DFT results

compound; space group; theory; result
norbergite-type BFe₃O₆; -; r²SCAN+U; "linear pressure coefficient of Eg -3.5 meV/GPa; calculated band gap volume deformation potential 0.69 eV; calculated slope of the minimum direct gap vs. ln(V/V0) 0.69 eV; logarithmic volume derivative of the magnetic moment 0.09; modulus of hydrostatic compression 197 GPa"
AmO2(IO3)2; P21/c; r²SCAN+rVV10; ΔHf -1.1 eV/atom